At the PBEsol+SOC level, Ru2Ir9Co [P4/mmm] (-2.4% biaxial strain in the (001) plane) (remark: doubtful) shows a net magnetization of 0.04 μ_B/atom.
According to LDA, Tl2Se [P-3m1] (on the lattice of In2Se) has a mean density of states in a window of roughly ±0.2 eV centred on EF of 0.192 states/eV per atom.
At the PBEsol level, Sr2Pd3ZnGa4 [P-4m2] shows a density of 7.115 g/cc, an average distance from each atom to its closest neighbor of 2.693 Å, a lattice parameter along the a axis of 4.366 Å and a mean first-shell distance at the Pd site of 2.541 Å.
According to PET-OMat-S (machine-learned potential), Li8Ga [I4/mmm] (remark: doubtful: it relaxed to a cell whose proportions differ from the given one's by over 8%) has a modulus of rigidity (Hill average) of 6.89 GPa, a Young's modulus (Voigt–Reuss–Hill average) of 18.27 GPa, an elastic modulus C11 of 34.65 GPa, an elastic modulus C12 of 1.09 GPa, an elastic modulus C13 of 15.34 GPa and an elastic modulus C33 of 25.85 GPa.
According to HISS, Sr2AlNbO6 [Fm-3m] ((111) in-plane biaxial strain of +1.5%) has a volume of 11.9 Å^3/atom.
At the TM level, Pb2Hg3S4Se [R3m] (remark: doubtful: it includes the strain energy of another functional's geometry) shows an enthalpy of formation of -0.18 eV/atom.
At the PET-OMAD-S (machine-learned potential) level, Y2SnTe4 [P1] (P1-ordered) shows a polycrystalline transverse sound velocity of 1.696 km s⁻¹ and a Debye characteristic temperature from elastic data of 174.2 K.
At the PBEsol level, RbAg3Br6 [Cmmm] shows a mean density of states in a window of roughly ±0.2 eV centred on EF of 0.354 states/eV per atom.